DFT results

1. Au₂PdSn in #119: r²SCAN mean density of states in a window of roughly ±0.2 eV centred on EF 0.414 states/eV per atom, average electron speed at the Fermi level 7.819 10⁵ m/s
2. Sc₂Ni₆B in #225: v2-sregTM mean density of states in a window of roughly ±0.2 eV centred on EF 0.706 states/eV per atom
3. Nb11Mo in Cmmm, (010) surface, 6.9 Å film: HSE mean density of states in a window of roughly ±0.2 eV centred on EF 0.978 states/eV per atom
4. MgCu₃Zn₂(101̄0) in #194, 10.8 Å slab: optPBE-vdW mean density of states in a window of roughly ±0.2 eV centred on EF 0.365 states/eV per atom
5. Ta₂NbGa₂ in #127: GGA-PBEsol mean density of states in a window of roughly ±0.2 eV centred on EF 0.344 states/eV per atom, G_Hill 115.5 GPa, E_VRH 289.2 GPa, C11 333.0 GPa, C12 126.3 GPa, C13 134.5 GPa
6. MgNi₄P₂(101̄1) in #166, 9.7 Å slab: SOGGA mean density of states in a window of roughly ±0.2 eV centred on EF 0.594 states/eV per atom
7. V₉Ir(100) in #12, 18.0 Å slab: GGA-PBEsol mean density of states in a window of roughly ±0.2 eV centred on EF 1.286 states/eV per atom
8. Nb₂MoZn in #123: TASK mean density of states in a window of roughly ±0.2 eV centred on EF 0.426 states/eV per atom, average electron speed at the Fermi level 4.664 10⁵ m/s
9. Ti4Ru5Ga in P4/mmm, (110) surface, 4.3 Å film: HSE mean density of states in a window of roughly ±0.2 eV centred on EF 0.760 states/eV per atom
10. Ag₅Al₃, (100) film, approximately 9 Å in thickness, {103}-oriented in the parent tetragonal frame, gold in place of the outermost silver: GGA-PBEsol mean density of states in a window of roughly ±0.2 eV centred on EF 0.329 states/eV per atom
11. TiNi₂Cu(100) in #59, 8.3 Å slab: AM05 mean density of states in a window of roughly ±0.2 eV centred on EF 0.654 states/eV per atom
12. V3Al in Cmmm, (010) surface, 8.5 Å film: HSE mean density of states in a window of roughly ±0.2 eV centred on EF 0.673 states/eV per atom